Simulation summary

| compound | space group | system | functional | remark | result |
|---|---|---|---|---|---|
| Pt<sub>3</sub>Nb | Pmmn, orthorhombic | r2SCAN structure, axes a < c < b | HSE06 + Boltzmann transport with a constant mean free path | the same calculation in r2SCAN missed its lab check; so anisotropic that a polycrystal's value can lie far from the mean | apparent carrier density from the size of the mean Hall coefficient at 295 K 1.68 ×10²² cm⁻³; Hall mobility at 295 K per nm of mean free path 2.32 cm²/(V s) |
| ε-TiH2 | I4/mmm | r2SCAN structure | LAK + Boltzmann transport with a constant mean free path | the same calculation in r2SCAN missed its lab check | apparent carrier density from the size of the mean Hall coefficient at 295 K 2.22 ×10²² cm⁻³; Hall mobility at 295 K per nm of mean free path 1.83 cm²/(V s) |
| SrPdAs | P63/mmc | r2SCAN structure | PBEsol + Boltzmann transport with a constant mean free path | the same calculation in r2SCAN missed its lab check; so anisotropic that a polycrystal's value can lie far from the mean | apparent carrier density from the size of the mean Hall coefficient at 295 K 1.02 ×10²² cm⁻³; Hall mobility at 295 K per nm of mean free path 3.95 cm²/(V s) |
| ThSi2-type BaGe<sub>2</sub> | - | r2SCAN structure | LAK + Boltzmann transport with a constant mean free path | the same calculation in r2SCAN missed its lab check | apparent carrier density from the size of the mean Hall coefficient at 295 K 1.65 ×10²² cm⁻³; Hall mobility at 295 K per nm of mean free path 1.20 cm²/(V s) |
| LaPt5 | P6/mmm | r2SCAN structure | LAK + Boltzmann transport with a constant mean free path | the same calculation in r2SCAN missed its lab check; so anisotropic that a polycrystal's value can lie far from the mean | apparent carrier density from the size of the mean Hall coefficient at 295 K 5.63 ×10²² cm⁻³; Hall mobility at 295 K per nm of mean free path 1.02 cm²/(V s) |
| PdCaSi | P2<sub>1</sub>/c, monoclinic | r2SCAN structure, axes b < a < c | LAK + Boltzmann transport with a constant mean free path | the same calculation in r2SCAN missed its lab check | apparent carrier density from the size of the mean Hall coefficient at 295 K 4.09 ×10²² cm⁻³; Hall mobility at 295 K per nm of mean free path 0.564 cm²/(V s) |
| Y5Ru2 | C2/c | r2SCAN structure, axes b < c < a | LAK + Boltzmann transport with a constant mean free path | the same calculation in r2SCAN missed its lab check | apparent carrier density from the size of the mean Hall coefficient at 295 K 0.967 ×10²² cm⁻³; Hall mobility at 295 K per nm of mean free path 1.94 cm²/(V s) |
| Hg | Im-3m | r2SCAN structure | PBEsol + Boltzmann transport with a constant mean free path | the same calculation in r2SCAN missed its lab check; the lattice has imaginary phonons at 295 K in one or more functionals | apparent carrier density from the size of the mean Hall coefficient at 295 K 0.954 ×10²² cm⁻³; Hall mobility at 295 K per nm of mean free path 3.13 cm²/(V s) |
| Li2AuGa | F-43m | r2SCAN structure | HSE06 + Boltzmann transport with a constant mean free path | the same calculation in r2SCAN missed its lab check | apparent carrier density from the size of the mean Hall coefficient at 295 K 11.3 ×10²² cm⁻³; Hall mobility at 295 K per nm of mean free path 0.624 cm²/(V s) |
| Rh<sub>3</sub>Te<sub>8</sub> | R-3, rhombohedral | r2SCAN structure | LAK + Boltzmann transport with a constant mean free path | the same calculation in r2SCAN missed its lab check; without dispersion, so weakly bound layers or chains may lie too far apart; so anisotropic that a polycrystal's value can lie far from the mean | apparent carrier density from the size of the mean Hall coefficient at 295 K 0.365 ×10²² cm⁻³; Hall mobility at 295 K per nm of mean free path 4.36 cm²/(V s) |
| Mg<sub>2</sub>BaLi<sub>2</sub>Ge<sub>2</sub> | R-3m, rhombohedral | r2SCAN structure | LAK + Boltzmann transport with a constant mean free path | the same calculation in r2SCAN missed its lab check; its Fermi surface is small, so slight doping could change this greatly | apparent carrier density from the size of the mean Hall coefficient at 295 K 0.0529 ×10²² cm⁻³; Hall mobility at 295 K per nm of mean free path 2.07 cm²/(V s) |
| BaPt2Cd4 | P42/mnm | r2SCAN structure | r2SCAN + Boltzmann transport with a constant mean free path | this method missed its lab check; the bands' parts of the mean Hall coefficient nearly cancel, so unequal scattering could change even its sign | apparent carrier density from the size of the mean Hall coefficient at 295 K 8.85 ×10²² cm⁻³; Hall mobility at 295 K per nm of mean free path 0.400 cm²/(V s) |
| D022 Ni<sub>3</sub>Ta | I4/mmm, tetragonal | r2SCAN structure | r2SCAN + Boltzmann transport with a constant mean free path | this method missed its lab check | apparent carrier density from the size of the mean Hall coefficient at 295 K 5.80 ×10²² cm⁻³; Hall mobility at 295 K per nm of mean free path 0.805 cm²/(V s) |
| Ir<sub>3</sub>La<sub>7</sub> | P6<sub>3</sub>mc, hexagonal | r2SCAN structure | PBEsol + Boltzmann transport with a constant mean free path | the same calculation in r2SCAN missed its lab check | apparent carrier density from the size of the mean Hall coefficient at 295 K 1.56 ×10²² cm⁻³; Hall mobility at 295 K per nm of mean free path 1.43 cm²/(V s) |
| HgPd | P2<sub>1</sub>3, cubic | r2SCAN structure | r2SCAN + SOC + Boltzmann transport with a constant mean free path | the same calculation in r2SCAN missed its lab check | apparent carrier density from the size of the mean Hall coefficient at 295 K 3.98 ×10²² cm⁻³; Hall mobility at 295 K per nm of mean free path 1.13 cm²/(V s) |
| monoclinic TaS<sub>3</sub> | P2<sub>1</sub>/m, monoclinic | r2SCAN structure, axes b < a < c | PBEsol + Boltzmann transport with a constant mean free path | the same calculation in r2SCAN missed its lab check; without dispersion, so weakly bound layers or chains may lie too far apart; so anisotropic that a polycrystal's value can lie far from the mean; numerically unsure, as it hardly conducts in one direction | apparent carrier density from the size of the mean Hall coefficient at 295 K 0.0900 ×10²² cm⁻³ |
| TaRh2 | Pnma | r2SCAN structure, axes b < a < c | r2SCAN + Boltzmann transport with a constant mean free path | this method missed its lab check | apparent carrier density from the size of the mean Hall coefficient at 295 K 0.840 ×10²² cm⁻³; Hall mobility at 295 K per nm of mean free path 3.16 cm²/(V s) |
| Zr5Sn3C | P63/mcm | r2SCAN structure | r2SCAN + Boltzmann transport with a constant mean free path | this method missed its lab check; so anisotropic that a polycrystal's value can lie far from the mean | apparent carrier density from the size of the mean Hall coefficient at 295 K 1.49 ×10²² cm⁻³; Hall mobility at 295 K per nm of mean free path 1.93 cm²/(V s) |
| η2-AlCu | - | r2SCAN structure, axes b < c < a | HSE06 + Boltzmann transport with a constant mean free path | the same calculation in r2SCAN missed its lab check | apparent carrier density from the size of the mean Hall coefficient at 295 K 4.29 ×10²² cm⁻³; Hall mobility at 295 K per nm of mean free path 1.19 cm²/(V s) |
| Rh<sub>2</sub>SrGe<sub>2</sub> | I4/mmm, tetragonal | r2SCAN structure | HSE06 + Boltzmann transport with a constant mean free path | the same calculation in r2SCAN missed its lab check; the mean Hall coefficient's sign depends on the scattering that is assumed | apparent carrier density from the size of the mean Hall coefficient at 295 K 12.7 ×10²² cm⁻³; Hall mobility at 295 K per nm of mean free path 0.223 cm²/(V s) |
| LaRu2Al2B | P4/mmm | r2SCAN structure | HSE06 + Boltzmann transport with a constant mean free path | the same calculation in r2SCAN missed its lab check | apparent carrier density from the size of the mean Hall coefficient at 295 K 1.09 ×10²² cm⁻³; Hall mobility at 295 K per nm of mean free path 2.53 cm²/(V s) |
| AlNiZr | P-62m, hexagonal | r2SCAN structure | PBEsol + Boltzmann transport with a constant mean free path | the same calculation in r2SCAN missed its lab check; so anisotropic that a polycrystal's value can lie far from the mean | apparent carrier density from the size of the mean Hall coefficient at 295 K 0.367 ×10²² cm⁻³ |
| Li2CuSn | F-43m | r2SCAN structure | r2SCAN + Boltzmann transport with a constant mean free path | this method missed its lab check | apparent carrier density from the size of the mean Hall coefficient at 295 K 2.91 ×10²² cm⁻³; Hall mobility at 295 K per nm of mean free path 1.93 cm²/(V s) |
| InPt<sub>2</sub>Sr<sub>2</sub> | C2/c, monoclinic | r2SCAN structure, axes b < c < a | r2SCAN + Boltzmann transport with a constant mean free path | this method missed its lab check; the bands' parts of the mean Hall coefficient nearly cancel, so unequal scattering could change even its sign | apparent carrier density from the size of the mean Hall coefficient at 295 K 3.21 ×10²² cm⁻³; Hall mobility at 295 K per nm of mean free path 0.506 cm²/(V s) |
| γ-Nb<sub>4</sub>N<sub>3</sub> | I4/mmm, tetragonal | r2SCAN structure | r2SCAN + SOC + Boltzmann transport with a constant mean free path | the same calculation in r2SCAN missed its lab check | apparent carrier density from the size of the mean Hall coefficient at 295 K 20.0 ×10²² cm⁻³; Hall mobility at 295 K per nm of mean free path 0.292 cm²/(V s) |
| Zn<sub>2</sub>Sc | P6<sub>3</sub>/mmc, hexagonal | r2SCAN structure | PBEsol + Boltzmann transport with a constant mean free path | the same calculation in r2SCAN missed its lab check | apparent carrier density from the size of the mean Hall coefficient at 295 K 6.16 ×10²² cm⁻³; Hall mobility at 295 K per nm of mean free path 0.801 cm²/(V s) |
| Ga<sub>9</sub>Pd<sub>2</sub>Lu<sub>3</sub> | Immm, orthorhombic | r2SCAN structure, axes a < b < c | LAK + Boltzmann transport with a constant mean free path | the same calculation in r2SCAN missed its lab check | apparent carrier density from the size of the mean Hall coefficient at 295 K 7.08 ×10²² cm⁻³; Hall mobility at 295 K per nm of mean free path 0.237 cm²/(V s) |
| NiLu | Pnma, orthorhombic | r2SCAN structure, axes b < c < a | HSE06 + Boltzmann transport with a constant mean free path | the same calculation in r2SCAN missed its lab check; so anisotropic that a polycrystal's value can lie far from the mean | apparent carrier density from the size of the mean Hall coefficient at 295 K 12.0 ×10²² cm⁻³; Hall mobility at 295 K per nm of mean free path 0.384 cm²/(V s) |
| SrHg2 | Imma | r2SCAN structure, axes a < b < c | HSE06 + Boltzmann transport with a constant mean free path | the same calculation in r2SCAN missed its lab check | apparent carrier density from the size of the mean Hall coefficient at 295 K 2.04 ×10²² cm⁻³; Hall mobility at 295 K per nm of mean free path 1.68 cm²/(V s) |
| Zr<sub>2</sub>CS MAX phase | P6<sub>3</sub>/mmc, hexagonal | r2SCAN structure | r2SCAN + SOC + Boltzmann transport with a constant mean free path | the same calculation in r2SCAN missed its lab check; so anisotropic that a polycrystal's value can lie far from the mean | apparent carrier density from the size of the mean Hall coefficient at 295 K 0.315 ×10²² cm⁻³; Hall mobility at 295 K per nm of mean free path 6.64 cm²/(V s) |
| SnCdNa<sub>2</sub> | P6<sub>3</sub>/mmc, hexagonal | r2SCAN structure | r2SCAN + SOC + Boltzmann transport with a constant mean free path | the same calculation in r2SCAN missed its lab check; its Fermi surface is small, so slight doping could change this greatly; so anisotropic that a polycrystal's value can lie far from the mean | apparent carrier density from the size of the mean Hall coefficient at 295 K 0.0617 ×10²² cm⁻³; Hall mobility at 295 K per nm of mean free path 4.47 cm²/(V s) |
| Cu<sub>2</sub>LiP<sub>2</sub> | I4/mmm, tetragonal | r2SCAN structure | r2SCAN + Boltzmann transport with a constant mean free path | this method missed its lab check | apparent carrier density from the size of the mean Hall coefficient at 295 K 2.73 ×10²² cm⁻³; Hall mobility at 295 K per nm of mean free path 1.33 cm²/(V s) |